First-principles data

r2SCAN run on zinc-blende indium phosphide, H–Mg defect pair (H_i–Mg_In), charge 0, C3v symmetry, local vibrational mode: the 3rd highest of 8, 2-fold degenerate (remark: the cell may be too small) finished: wave number within the harmonic approximation = 387 cm^-1, ω_harm (64-site cell, 1 k-point) = 381 cm^-1, ω_harm (²⁶Mg substituted for ²⁴Mg at the defect Mg) = 385 cm^-1